- clean Cu(111), intact adsorbed NO2, areal coverage of 1.14 per square nanometer: r²SCAN on r²SCAN+rVV10 geometries work function after adsorption 5.30 eV
- O-covered Ir(111) (0.25 ML, fcc sites, 2×2), intact adsorbed acetylacetone (enol), areal coverage of 0.98 per square nanometer: r²SCAN on r²SCAN+rVV10 geometries (remark: a bond of the surface opens) work function after adsorption 5.00 eV
- bare (110) face of RuAl, intact adsorbed CO2, areal coverage of 1.00 per square nanometer: r²SCAN on r²SCAN+rVV10 geometries work function after adsorption 5.23 eV
- clean Mo(110), adsorbed product of the step RuCp2 → Ru(C5H5)* + C5H5*, areal coverage of 0.89 per square nanometer: r²SCAN on r²SCAN+rVV10 geometries (remark: the product may have lower forms) work function after adsorption 3.87 eV